Calculated properties

AgPd2Zn [P4/mmm], started as P4/mmm by optB88-vdW -> compression modulus 130 GPa
Ti<sub>3</sub>Co<sub>13</sub> [#187], P = 16 GPa by r2SCAN (remark: doubtful) -> magnetization M 1.00 Bohr magnetons per atom